Crystal; Symmetry; Case; Functional; Remark; Result
ordered Ga₀.₂₅Al₀.₇₅P₀.₇₅Sb₀.₂₅; P3m1, no. 156; neutral vacancy on the Al sublattice (next to 4 P), 32-site supercell; DFT-r2SCAN; doubtful: the moment doesn't fit the electron count, so bands are partly filled on this k-mesh; "net μ_spin per cell 1.41 Bohr magnetons; maximum atom-resolved spin moment 0.340 Bohr magnetons"
β-TeO₃; -; Te-site Mn, dopant: Mn, 6.25%; DFT-r2SCAN; -; "net μ_spin per cell 1 Bohr magnetons; maximum atom-resolved spin moment 1.977 Bohr magnetons"
YScO₃; R3, no. 146; Sc-site Ti (site 2 of 2), 1-in-8 replacement; DFT-PBEsol; -; "net μ_spin per cell 1 Bohr magnetons; maximum atom-resolved spin moment 0.576 Bohr magnetons"
Sc6Ru5Fe; C2/m; Pd substituting for Ru (site 1 of 3), 1 in 10; DFT-r2SCAN; doubtful: the cells may be in different spin or electronic states, so their differences needn't come from the stated change; net μ_spin per cell 4.973 Bohr magnetons
WMo₂Se₂Te₄; P-6m2, no. 187; neutral H interstitial defect, 36-site supercell; OFR2; doubtful; "net μ_spin per cell 0.250 Bohr magnetons; maximum atom-resolved spin moment 0.089 Bohr magnetons"
CuInAl₄O₈; F-43m, no. 216; neutral F interstitial defect, 28-site supercell; DFT (LDA); doubtful: the run may have ended in a false, metastable or unconverged electronic or spin state; "net μ_spin per cell 0.000 Bohr magnetons; maximum atom-resolved spin moment 0.000 Bohr magnetons"
FeMnAl2; P4/mmm; Zn substituting for Fe, 1 in 8; GAM; doubtful: the result may owe much to the strain of another method's geometry; "net μ_spin per cell 38.89 Bohr magnetons; maximum atom-resolved spin moment 3.498 Bohr magnetons"
CaSc₂MoO₆; R3, no. 146; O-site H (4-fold site), 1-in-24 replacement; DFT-r2SCAN; -; net μ_spin per cell 9 Bohr magnetons
CoSnF₆; R-3, no. 148; Co-site Cu, 1-in-4 replacement; DFT-PBEsol; -; "net μ_spin per cell 10 Bohr magnetons; maximum atom-resolved spin moment 2.698 Bohr magnetons"
BaBiO₃; R3, no. 146; neutral vacancy on the Ba sublattice (site 2 of 2), 30-site supercell; DFT-r2SCAN; doubtful; "net μ_spin per cell 0.250 Bohr magnetons; maximum atom-resolved spin moment 0.037 Bohr magnetons"
NaBaIrH₆; F-43m, no. 216; Ir-site Ni, 1-in-4 replacement; BLYP; doubtful: the moment doesn't fit the electron count, so bands are partly filled on this k-mesh; "net μ_spin per cell 0.849 Bohr magnetons; maximum atom-resolved spin moment 0.313 Bohr magnetons"
LiSbS; P21/m; Bi substituting for S, 1 in 8; DFT-r2SCAN; -; "net μ_spin per cell 0.997 Bohr magnetons; maximum atom-resolved spin moment 0.320 Bohr magnetons"